Calculated properties

| Crystal | Space group | Case | Method | Remark | Result |
|---|---|---|---|---|---|
| clean stepped Si(001)-2×1 with rebonded SB steps | - | reaction GeH2(g) → GeH2* (addition to dangling bonds; the Ge atom bridges the two sites) at the two atoms of the upper terrace's last dimer (bare Si and bare Si), 4.73 nm² cell | rev-vdW-DF2//r2SCAN+rVV10 | not checked against measurements; other bonds change too; the product isn't quite the equation's; the steps were kept buckled, though a level form with spins is lower in some methods | reaction energy relative to the separated reactants -2.58 eV |
| Hf0.25Zr0.75O2 in the polar orthorhombic phase (space group Pca2_1, No. 29) with uncompensated V_O on 1.56% of O sites | - | stress-free, one quasi-random Zr24Hf8O63 cell, uniform polarization reversal with oxygen crossing the cation planes, through Pbcm | DFT (LDA) | the same calculation in r2SCAN+rVV10 missed its lab check; real films switch at far lower fields | intrinsic coercive field for forward switching, from the steepest slope of the energy path 14.6 MV/cm; intrinsic coercive field from the maximum slope of the switching path, backward 14.4 MV/cm |
| Y2RhSi3 | P63/mmc | r2SCAN structure | PBEsol + Boltzmann transport with a constant mean free path | not checked against measurements | Δρ_⊥/ρ_0 (orbital, averaged over three axes, Bλ = 100 T·nm) 5.2 %; Δρ_⊥/ρ_0 (orbital, averaged over three axes, Bλ = 1000 T·nm) 110 %; orbital Δρ_∥/ρ_0 averaged over three axes at Bℓ = 100 T·nm 2.3 %; orbital Δρ_∥/ρ_0 averaged over three axes at Bℓ = 1000 T·nm 25 % |
| IGZO (InGaZnO4) | P2/m | Zn antisite on the In site, with its cations ordered, on the In site with 6 O neighbours at a mean 2.19 Å, net spin 2 μB at charge +1 and 1 μB at charge 0 | HISS | from an extrapolated curve; such values missed their lab check | Franck–Condon energy E_FC in final charge state +1, from the ground-state geometry of initial charge state 0 1.15 eV |
| wurtzite Al0.83Sc0.17N with Ga on 50% of the cation sites | - | stress-free, one quasi-random Ga24Al16Sc8N48 cell | DFT-PBEsol | the same calculation in r2SCAN+rVV10 missed its lab check | ε_∞,⊥ 5.60; out-of-plane optical dielectric constant (parallel to c) 5.80 |
| polar orthorhombic (Pca21) Hf0.5Zr0.5O2 | - | (001) film at +1% biaxial strain, one quasi-random Hf16Zr16O64 cell, uniform polarization reversal with oxygen crossing the cation planes, through Pbcm | r2SCAN+rVV10 | not checked against measurements | polarisation switching barrier 151.5 meV per formula unit; P_s = ΔP/2 along the c axis 68.5 μC/cm2 |
| P42/nmc-phase HfO2 whose cation sites are 12.5% Sc and whose O sites are 3.12% vacant, the vacancies compensating the dopant | - | clamped to the polar phase's (111) plane at -2% biaxial strain, in its own lowest orientation, one quasi-random Hf28Sc4O62 cell | HSE06 on r2SCAN+rVV10 geometries | not checked against measurements; the tetragonal cell is distorted, and is tetragonal only on average | calculated band gap E_g (counting any defect levels) 5.96 eV |
| bare Pt(111) | - | reaction Hf(NMe2)4 → C8H23HfN4* + H* (by C-H scission; Hf(NMe2)4 = tetrakis(dimethylamido)hafnium), 1.07 nm² cell, gas at 10 Pa | transition-state theory on r2SCAN+rVV10 | this method missed its lab check on sticking probabilities; assumes that the H is carried off; its electronic state is in doubt | lg(r_net / s⁻¹) per site, competing pathways excluded, T = 150 °C 4.1; lg(r_net / s⁻¹) per site, competing pathways excluded, T = 250 °C 4.1; lg(r_net / s⁻¹) per site, competing pathways excluded, T = 350 °C 4.0; lg(r_net / s⁻¹) per site, competing pathways excluded, T = 450 °C 4.0 |
| bare W(110) slab | - | surface W atom (bonded to 10 W, and to Ta of the adsorbate; level with the adsorbate-free surface's top heavy atom) beside reacted TaCl5 (split into Cl4Ta (on W) and Cl (on W)), coverage 0.88 per nm² | r2SCAN ΔSCF on r2SCAN+rVV10 geometries | its lab check passed, but had no case like this; other products may be lower | tungsten 4f7/2 electron binding energy below the Fermi level after calibration against a single experimental peak 30.92 eV; W 4f7/2 CLS relative to the substrate component -0.47 eV; W 4f7/2 XPS shift due to initial-state effects, measured from the substrate's own peak -0.45 eV; final-state contribution to the W 4f7/2 core-level shift relative to the substrate peak -0.02 eV |
| 3C-silicon carbide | F-43m | substitutional Ga on the C site, charge -1 | DFT-r2SCAN | - | isotropic on-site force constant of Ga 25.2 eV/Å² |
| the reaction Co(CH2CCH2)(CO)3* → Co(CH2CCH2)(CO)2* + CO* on Co(0001) | - | - | harmonic transition-state theory on RPBE//rev-vdW-DF2 | - | log10 of the rate constant of the forward reaction in s⁻¹ at 200 °C 13.0; log10 of the rate constant of the forward reaction in s⁻¹ at 300 °C 13.0; log10 of the rate constant of the forward reaction in s⁻¹ at 400 °C 13.1; log10 of the reverse reaction rate per site in s⁻¹ at unit coverages and 300 °C 7.3 |
| rutile GeO2 | P42/mnm | Ti on Ge's site, net spin 0 μB at charge 0 and 1 μB at charge -1 | HISS | such barriers missed their lab check, and real ones can be far lower | classical activation energy for electron capture at charge 0, from the CC diagram 0.02 eV; nonradiative electron capture barrier in the Marcus approximation, charge state 0 before capture 0.02 eV; classical hole-capture energy barrier from the crossing of the configuration-coordinate curves, initial charge -1 2.26 eV; nonradiative hole capture barrier in the Marcus approximation, charge state -1 before capture 2.18 eV |